DFT results

monoclinic As2Se3, titanium replacing arsenic, occupying 4e with 3 Se neighbours at an average 2.42 Å
functional: HSE06
remark: this charge state isn't settled
d_min(Ti–Se), q = +1: 2.34 Å
Ti displacement from the ideal lattice site, charge state +1: 0.50 Å
d_min(Ti–Se), q = 0: 2.44 Å
Ti displacement from the ideal lattice site, charge state 0: 0.41 Å
d_min(Ti–Se), q = -2: 2.44 Å
Ti displacement from the ideal lattice site, charge state -2: 0.68 Å